First-principles data

| Compound | Symmetry | Case | Method | Remark | Result |
|---|---|---|---|---|---|
| BaMgPb | P4/nmm, No. 129 | - | HISS | - | incompressibility 31 GPa |
| TaPt4S6Se4 | P3m1 | - | DFT-HSE06 | - | calculated energy gap 0.00 eV |
| ScAl4N5 | Imm2, No. 44 | - | PET-OMAD-S (machine-learned potential) | without LO-TO splitting | maximum zone-center phonon frequency (no LO-TO splitting) 770 cm-1 |
| FeBiTe | P21/c, No. 14 | - | AM05 | doubtful: it includes the strain energy of another functional's geometry | ΔH_f -0.07 eV per atom |
| Mg2MnCl6 | C2/m, No. 12 | (001)-layered antiferromagnetic order | r2SCAN+rVV10 | - | maximum atom-resolved spin moment 4.521 μB; ΔE vs. FM start -0.12 meV per Mn atom |
| Hg3Zn5S6Se2 | P3m1, No. 156 | - | MACE-MPA-0 (machine-learned potential) | without LO-TO splitting | maximum zone-center phonon frequency (no LO-TO splitting) 297 cm-1 |
| MgCd2ZnO4 | Pmm2, No. 25 | - | r2SCAN+D3(BJ) | - | lattice parameter along the a axis 3.720 angstrom; b 4.555 angstrom; lattice constant c 6.393 angstrom; mass density 5.802 g/cc; average nearest-neighbor distance 2.136 angstrom |
| Sr2C3 | Pnnm, No. 58 | - | DFT-r2SCAN | doubtful | effective mass of electrons 0.58 m0 |
| MoPtCo6 | P4/mmm | - | DFT-PBEsol | - | ΔH_f 0.00 eV per atom |
| LuAuP2 | P4/nmm, No. 129 | - | DFT-HSE06 | - | mean atomic volume 18.1 Å3/atom |
| La4PdO7 | C2/m, No. 12 | +1% uniaxial deformation along [001], cell otherwise fixed | DFT-HSE06 | - | average nearest-neighbor distance 2.235 angstrom; minimum first-shell distance around Pd 2.023 angstrom; maximum distance from Pd to its first-shell neighbors 2.030 angstrom |
| Sc3In3WO12 | R3, No. 146 | - | GW (G0W0 from r2SCAN) | - | calculated energy gap 4.72 eV |